| Compound | Method | Remark | Result |
|---|---|---|---|
| gas-phase YS homolysis to Y and S | CCSD(T)//ωB97X-D3(BJ) | not checked against measurements; an atom's spin-orbit lowering may be too small | bond dissociation energy at 0 K 5.26 eV |
| reaction between adsorbed Rh(CH3CH(CH2)CH3)Cl2 and adsorbed atomic hydrogen giving adsorbed RhCl2 and CH3CH(CH3)CH3 on the (110) surface of RhAl terminated by aluminum and rhodium | r2SCAN+rVV10//rev-vdW-DF2 | this method puts whole depositions too far uphill | reaction energy (each species adsorbed separately) -0.52 eV |